- [Bi(NH3)3(H2O)3]3+ in water, roughly octahedral, singlet: B3LYP-D4/C-PCM with no outer waters bond distance d(O–H) for the H with the most positive atomic charge 0.972 angstrom, vibrational zero-point energy 491.6 kJ mol⁻¹, number of atoms directly bonded to the bismuth atom 6
- [Ba(C2O4)(H2O)8](aq), tricapped trigonal prismatic, singlet, ligand bound by 1 carboxyl O; ligand, in any protonation state: oxalate: B3LYP-D4/C-PCM with no outer waters bond distance d(O–H) for the H with the most positive atomic charge 0.970 angstrom, vibrational zero-point energy 559.4 kJ mol⁻¹, number of atoms directly bonded to the barium atom 9
- aqueous [Cu(HS)(H2O)], linear, singlet; ligand, in any protonation state: sulfide: B3LYP-D4/C-PCM with no outer waters bond distance d(O–H) for the H with the most positive atomic charge 0.973 angstrom, vibrational zero-point energy 86.4 kJ mol⁻¹, number of atoms directly bonded to the copper atom 2
- monoanion [Co(C6H5O7)(H2O)3]⁻ in water solution, octahedral, quartet, ligand bound by 1 alcohol OH and 2 carboxyl O, protonated at coordinated alcohol O; ligand, in any protonation state: citrate: B3LYP-D4/C-PCM with no outer waters bond distance d(O–H) for the H with the most positive atomic charge 0.971 angstrom, vibrational zero-point energy 499.6 kJ mol⁻¹, number of atoms directly bonded to the cobalt atom 6
- aqueous [Sn(C2H3O2)(OH)3(H2O)2], distorted octahedral, singlet, ligand bound by 1 carboxyl O; ligand, in any protonation state: acetate: B3LYP-D4/C-PCM with no outer waters bond distance d(O–H) for the H with the most positive atomic charge 0.974 angstrom, vibrational zero-point energy 365.3 kJ mol⁻¹, number of atoms directly bonded to the tin atom 6
- aqueous [Zn(C6H5N3)(H2O)5]²⁺, octahedral, singlet, ligand bound by 1 ring N, protonated at ring N; ligand, in any protonation state: benzotriazole: B3LYP-D4/C-PCM with no outer waters bond distance d(O–H) for the H with the most positive atomic charge 0.971 angstrom, vibrational zero-point energy 606.2 kJ mol⁻¹, number of atoms directly bonded to the zinc atom 6
- aqueous species Ga(C4H4O6)(H2O)4⁺, octahedral, singlet, ligand bound by 1 alcohol O and 1 carboxyl O, protonated at alcohol O and carboxyl O; ligand, in any protonation state: L-tartrate: B3LYP-D4/C-PCM with no outer waters bond distance d(O–H) for the H with the most positive atomic charge 0.974 angstrom, vibrational zero-point energy 509.2 kJ mol⁻¹, number of atoms directly bonded to the gallium atom 6
- aqueous [Co(HO2)(H2O)5]²⁺, octahedral, quintet, ligand bound by 1 O, protonated at O; ligand, in any protonation state: peroxide: B3LYP-D4/C-PCM with no outer waters (remark: a ligand is largely a radical, so the oxidation state is only formal) bond distance d(O–H) for the H with the most positive atomic charge 0.973 angstrom, vibrational zero-point energy 368.1 kJ mol⁻¹, number of atoms directly bonded to the cobalt atom 6
- aqueous [SnF2(H2O)], distorted trigonal pyramidal, singlet: B3LYP-D4/C-PCM with no outer waters bond distance d(O–H) for the H with the most positive atomic charge 0.974 angstrom, vibrational zero-point energy 70.2 kJ mol⁻¹, number of atoms directly bonded to the tin atom 3
- [Bi(H2O2)(OH)(H2O)4]²⁺(aq), distorted pentagonal pyramidal, singlet, ligand bound by 1 OH, protonated at O and coordinated O; ligand, in any protonation state: peroxide: B3LYP-D4/C-PCM with no outer waters bond distance d(O–H) for the H with the most positive atomic charge 0.973 angstrom, vibrational zero-point energy 366.7 kJ mol⁻¹, number of atoms directly bonded to the bismuth atom 6
- aqueous species InCl2(H2O)4⁺, geometry: octahedral, multiplicity: 1: B3LYP-D4/C-PCM with no outer waters bond distance d(O–H) for the H with the most positive atomic charge 0.973 angstrom, vibrational zero-point energy 262.9 kJ mol⁻¹, number of atoms directly bonded to the indium atom 6
- [Ru(NH2OH)(H2O)5]3+ in water, octahedral, doublet, ligand bound by 1 amine N, protonated at O on N; ligand, in any protonation state: hydroxylamine: B3LYP-D4/C-PCM with no outer waters bond distance d(O–H) for the H with the most positive atomic charge 0.975 angstrom, vibrational zero-point energy 455.4 kJ mol⁻¹, number of atoms directly bonded to the ruthenium atom 6
- [Cu(C2H4NO2)2(H2O)](aq), square pyramidal, doublet, ligand bound by 2 amine N and 2 carboxyl O; ligand, in any protonation state: glycinate: B3LYP-D4/C-PCM with no outer waters bond distance d(O–H) for the H with the most positive atomic charge 0.970 angstrom, vibrational zero-point energy 431.0 kJ mol⁻¹, number of atoms directly bonded to the copper atom 5
- aqueous species ScF(OH)(H2O)4⁺, geometry: octahedral, multiplicity: 1: B3LYP-D4/C-PCM with no outer waters bond distance d(O–H) for the H with the most positive atomic charge 0.971 angstrom, vibrational zero-point energy 287.1 kJ mol⁻¹, number of atoms directly bonded to the scandium atom 6
- aqueous [Co(C4H4O6)(H2O)3], octahedral, quartet, ligand bound by 1 alcohol OH and 2 carboxyl O, protonated at alcohol O and coordinated alcohol O; ligand, in any protonation state: L-tartrate: B3LYP-D4/C-PCM with no outer waters bond distance d(O–H) for the H with the most positive atomic charge 0.971 angstrom, vibrational zero-point energy 434.8 kJ mol⁻¹, number of atoms directly bonded to the cobalt atom 6
- [Ta(C4H2O4)(OH)3(H2O)](aq), octahedral, singlet, ligand bound by 2 carboxyl O; ligand, in any protonation state: maleate: B3LYP-D4/C-PCM with no outer waters bond distance d(O–H) for the H with the most positive atomic charge 0.972 angstrom, vibrational zero-point energy 320.4 kJ mol⁻¹, number of atoms directly bonded to the tantalum atom 6
- aqueous species Zn(C2H3O3)(H2O)4⁺, octahedral, singlet, ligand bound by 1 alcohol OH and 1 carboxyl O, protonated at coordinated alcohol O; ligand, in any protonation state: glycolate: B3LYP-D4/C-PCM with no outer waters bond distance d(O–H) for the H with the most positive atomic charge 0.971 angstrom, vibrational zero-point energy 403.3 kJ mol⁻¹, number of atoms directly bonded to the zinc atom 6
- aqueous [Sb(OH)3], trigonal pyramidal, singlet: B3LYP-D4/C-PCM with no outer waters bond distance d(O–H) for the H with the most positive atomic charge 0.972 angstrom, vibrational zero-point energy 98.9 kJ mol⁻¹, harmonic vibrational wavenumber of the in-phase Sb–ligand stretch 568 cm⁻¹, number of atoms directly bonded to the antimony atom 3
- [NbO(C2H3O2)(OH)2(H2O)](aq), distorted octahedral, singlet, ligand bound by 2 carboxyl O; ligand, in any protonation state: acetate: B3LYP-D4/C-PCM with no outer waters bond distance d(O–H) for the H with the most positive atomic charge 0.971 angstrom, vibrational zero-point energy 270.7 kJ mol⁻¹, number of atoms directly bonded to the niobium atom 6
- [Zn(C2H7NO)2(H2O)2]²⁺(aq), octahedral, singlet, ligand bound by 2 alcohol OH and 2 amine N, protonated at coordinated alcohol O ×2; ligand, in any protonation state: ethanolamine: B3LYP-D4/C-PCM with no outer waters bond distance d(O–H) for the H with the most positive atomic charge 0.971 angstrom, vibrational zero-point energy 658.9 kJ mol⁻¹, number of atoms directly bonded to the zinc atom 6
- aqueous species Zn(C2H3N4)(H2O)5⁺, octahedral, singlet, ligand bound by 1 ring N; ligand, in any protonation state: 3-amino-1,2,4-triazole: B3LYP-D4/C-PCM with no outer waters bond distance d(O–H) for the H with the most positive atomic charge 0.972 angstrom, vibrational zero-point energy 495.4 kJ mol⁻¹, number of atoms directly bonded to the zinc atom 6
- aqueous species HfF(OH)2(H2O)4⁺, seven-coordinate pentagonal bipyramid, singlet spin state: B3LYP-D4/C-PCM with no outer waters bond distance d(O–H) for the H with the most positive atomic charge 0.971 angstrom, vibrational zero-point energy 325.2 kJ mol⁻¹, number of atoms directly bonded to the hafnium atom 7
- SbF3(OH)2²⁻ ion in water solution, distorted square pyramid, spin multiplicity 1: B3LYP-D4/C-PCM with no outer waters bond distance d(O–H) for the H with the most positive atomic charge 0.971 angstrom, vibrational zero-point energy 74.5 kJ mol⁻¹, number of atoms directly bonded to the antimony atom 5
- [Fe(C2H7NO)(H2O)4]²⁺(aq), octahedral, quintet, ligand bound by 1 alcohol OH and 1 amine N, protonated at coordinated alcohol O; ligand, in any protonation state: ethanolamine: B3LYP-D4/C-PCM with no outer waters bond distance d(O–H) for the H with the most positive atomic charge 0.971 angstrom, vibrational zero-point energy 519.1 kJ mol⁻¹, number of atoms directly bonded to the iron atom 6
- aqueous [Ta(C2O4)(OH)3(H2O)], distorted octahedral, singlet, ligand bound by 2 carboxyl O; ligand, in any protonation state: oxalate: B3LYP-D4/C-PCM with no outer waters bond distance d(O–H) for the H with the most positive atomic charge 0.972 angstrom, vibrational zero-point energy 231.6 kJ mol⁻¹, number of atoms directly bonded to the tantalum atom 6
- VOCl(OH)3²⁻ ion in water solution, distorted trigonal bipyramidal, doublet: B3LYP-D4/C-PCM with no outer waters bond distance d(O–H) for the H with the most positive atomic charge 0.969 angstrom, vibrational zero-point energy 113.2 kJ mol⁻¹, number of atoms directly bonded to the vanadium atom 5
- [Ga(C2H6O7P2)(OH)(H2O)3](aq), octahedral, singlet, ligand bound by 2 phosphoryl O, protonated at alcohol O and phosphoryl O ×2; ligand, in any protonation state: 1-hydroxyethane-1,1-diphosphonate: B3LYP-D4/C-PCM with no outer waters bond distance d(O–H) for the H with the most positive atomic charge 0.973 angstrom, vibrational zero-point energy 518.8 kJ mol⁻¹, number of atoms directly bonded to the gallium atom 6
- water-solvated C5H2F6O2, singlet, closed by a hydrogen bond from an acidic OH to another of its oxygens, protonated at carbonyl O; ligand, in any protonation state: hexafluoroacetylacetonate: B3LYP-D4/C-PCM with no outer waters bond distance d(O–H) for the H with the most positive atomic charge 0.996 angstrom, vibrational zero-point energy 199.4 kJ mol⁻¹
- [Hf(HPO4)(H2PO4)(OH)(H2O)3](aq), pentagonal bipyramidal, singlet, ligand bound by 3 phosphoryl O, protonated at phosphoryl O ×3; ligand, in any protonation state: phosphate: B3LYP-D4/C-PCM with no outer waters bond distance d(O–H) for the H with the most positive atomic charge 0.973 angstrom, vibrational zero-point energy 402.8 kJ mol⁻¹, number of atoms directly bonded to the hafnium atom 7
- monoanion [Cd(C6H5O7)(H2O)5]⁻ in water solution, capped trigonal prismatic, singlet, ligand bound by 1 alcohol OH and 1 carboxyl O, protonated at coordinated alcohol O; ligand, in any protonation state: citrate: B3LYP-D4/C-PCM with no outer waters bond distance d(O–H) for the H with the most positive atomic charge 0.971 angstrom, vibrational zero-point energy 628.8 kJ mol⁻¹, number of atoms directly bonded to the cadmium atom 7
- [WO2(C2H4NO2)(OH)(H2O)](aq), distorted octahedral, singlet, ligand bound by 1 O on N and 1 carbonyl O, protonated at amide N; ligand, in any protonation state: acetohydroxamate: B3LYP-D4/C-PCM with no outer waters bond distance d(O–H) for the H with the most positive atomic charge 0.972 angstrom, vibrational zero-point energy 295.4 kJ mol⁻¹, number of atoms directly bonded to the tungsten atom 6
- aqueous species Au(C3H4N2)(H2O)⁺, linear, singlet, ligand bound by 1 ring N, protonated at ring N; ligand, in any protonation state: pyrazole: B3LYP-D4/C-PCM with no outer waters bond distance d(O–H) for the H with the most positive atomic charge 0.974 angstrom, vibrational zero-point energy 259.1 kJ mol⁻¹, number of atoms directly bonded to the gold atom 2